{"compound": "gaseous B(GeH3)Cl2", "system": "name: dichloro(germyl)borane", "method": "binary-encounter-Bethe (BEB) theory on Hartree-Fock orbitals with an ωB97M-V threshold", "remark": "not checked against measurements", "rate coefficient for ionization by electron impact (Maxwell–Boltzmann distribution, k_BT_e = 2 eV) [m³/s]": 2.1e-16, "rate coefficient for ionization by electron impact (Maxwell–Boltzmann distribution, k_BT_e = 3 eV) [m³/s]": 2.1e-15, "rate coefficient for ionization by electron impact (Maxwell–Boltzmann distribution, k_BT_e = 5 eV) [m³/s]": 1.5e-14, "rate coefficient for ionization by electron impact (Maxwell–Boltzmann distribution, k_BT_e = 10 eV) [m³/s]": 8.5e-14}
{"compound": "gaseous Rh(hfac)(C2H4)", "system": "name: (ethylene)(hexafluoroacetylacetonato)rhodium", "method": "binary-encounter-Bethe (BEB) theory on Hartree-Fock orbitals with an ωB97M-V threshold", "remark": "not checked against measurements; Hartree-Fock's electronic state may differ from DFT's", "rate coefficient for ionization by electron impact (Maxwell–Boltzmann distribution, k_BT_e = 2 eV) [m³/s]": 7e-16, "rate coefficient for ionization by electron impact (Maxwell–Boltzmann distribution, k_BT_e = 3 eV) [m³/s]": 4.5e-15, "rate coefficient for ionization by electron impact (Maxwell–Boltzmann distribution, k_BT_e = 5 eV) [m³/s]": 2.6e-14, "rate coefficient for ionization by electron impact (Maxwell–Boltzmann distribution, k_BT_e = 10 eV) [m³/s]": 1.4e-13}
{"compound": "gaseous CHFI2", "system": "name: fluorodiiodomethane", "method": "binary-encounter-Bethe (BEB) theory on Hartree-Fock orbitals with an ωB97M-V threshold", "remark": "not checked against measurements", "rate coefficient for ionization by electron impact (Maxwell–Boltzmann distribution, k_BT_e = 2 eV) [m³/s]": 5.6e-16, "rate coefficient for ionization by electron impact (Maxwell–Boltzmann distribution, k_BT_e = 3 eV) [m³/s]": 4.1e-15, "rate coefficient for ionization by electron impact (Maxwell–Boltzmann distribution, k_BT_e = 5 eV) [m³/s]": 2.4e-14, "rate coefficient for ionization by electron impact (Maxwell–Boltzmann distribution, k_BT_e = 10 eV) [m³/s]": 1.1e-13}
{"compound": "gaseous NiMe2", "system": "name: dimethylnickel", "method": "binary-encounter-Bethe (BEB) theory on Hartree-Fock orbitals with an ωB97M-V threshold", "remark": "not checked against measurements; its ionization threshold is unsure; Hartree-Fock's electronic state may differ from DFT's; a ground state's spin is unsure", "rate coefficient for ionization by electron impact (Maxwell–Boltzmann distribution, k_BT_e = 2 eV) [m³/s]": 2.7e-16, "rate coefficient for ionization by electron impact (Maxwell–Boltzmann distribution, k_BT_e = 3 eV) [m³/s]": 2e-15, "rate coefficient for ionization by electron impact (Maxwell–Boltzmann distribution, k_BT_e = 5 eV) [m³/s]": 1.3e-14, "rate coefficient for ionization by electron impact (Maxwell–Boltzmann distribution, k_BT_e = 10 eV) [m³/s]": 6.5e-14}
{"compound": "gaseous Mg(allyl)", "system": "name: (allyl)magnesium", "method": "binary-encounter-Bethe (BEB) theory on Hartree-Fock orbitals with an ωB97M-V threshold", "remark": "not checked against measurements", "rate coefficient for ionization by electron impact (Maxwell–Boltzmann distribution, k_BT_e = 2 eV) [m³/s]": 1.7e-15, "rate coefficient for ionization by electron impact (Maxwell–Boltzmann distribution, k_BT_e = 3 eV) [m³/s]": 7.8e-15, "rate coefficient for ionization by electron impact (Maxwell–Boltzmann distribution, k_BT_e = 5 eV) [m³/s]": 3e-14, "rate coefficient for ionization by electron impact (Maxwell–Boltzmann distribution, k_BT_e = 10 eV) [m³/s]": 1.1e-13}
{"compound": "gaseous Mo(CO)(NO)", "system": "name: carbonyl(nitrosyl)molybdenum", "method": "binary-encounter-Bethe (BEB) theory on Hartree-Fock orbitals with an ωB97M-V threshold", "remark": "not checked against measurements; its ionization threshold is unsure; Hartree-Fock's electronic state may differ from DFT's; a ground state's spin is unsure", "rate coefficient for ionization by electron impact (Maxwell–Boltzmann distribution, k_BT_e = 2 eV) [m³/s]": 5.5e-16, "rate coefficient for ionization by electron impact (Maxwell–Boltzmann distribution, k_BT_e = 3 eV) [m³/s]": 3.2e-15, "rate coefficient for ionization by electron impact (Maxwell–Boltzmann distribution, k_BT_e = 5 eV) [m³/s]": 1.7e-14, "rate coefficient for ionization by electron impact (Maxwell–Boltzmann distribution, k_BT_e = 10 eV) [m³/s]": 7.6e-14}
{"compound": "gaseous YCl2(OMe)", "system": "name: dichloro(methoxo)yttrium", "method": "binary-encounter-Bethe (BEB) theory on Hartree-Fock orbitals with an ωB97M-V threshold", "remark": "not checked against measurements; Hartree-Fock's electronic state may differ from DFT's", "rate coefficient for ionization by electron impact (Maxwell–Boltzmann distribution, k_BT_e = 2 eV) [m³/s]": 2.7e-16, "rate coefficient for ionization by electron impact (Maxwell–Boltzmann distribution, k_BT_e = 3 eV) [m³/s]": 2.6e-15, "rate coefficient for ionization by electron impact (Maxwell–Boltzmann distribution, k_BT_e = 5 eV) [m³/s]": 1.8e-14, "rate coefficient for ionization by electron impact (Maxwell–Boltzmann distribution, k_BT_e = 10 eV) [m³/s]": 9.9e-14}
{"compound": "gaseous HfCl(OEt)", "system": "name: chloro(ethoxo)hafnium", "method": "binary-encounter-Bethe (BEB) theory on Hartree-Fock orbitals with an ωB97M-V threshold", "remark": "not checked against measurements; Hartree-Fock's electronic state may differ from DFT's; the spin-orbit correction may lower a closed shell slightly too much", "rate coefficient for ionization by electron impact (Maxwell–Boltzmann distribution, k_BT_e = 2 eV) [m³/s]": 1.1e-15, "rate coefficient for ionization by electron impact (Maxwell–Boltzmann distribution, k_BT_e = 3 eV) [m³/s]": 5.6e-15, "rate coefficient for ionization by electron impact (Maxwell–Boltzmann distribution, k_BT_e = 5 eV) [m³/s]": 2.7e-14, "rate coefficient for ionization by electron impact (Maxwell–Boltzmann distribution, k_BT_e = 10 eV) [m³/s]": 1.2e-13}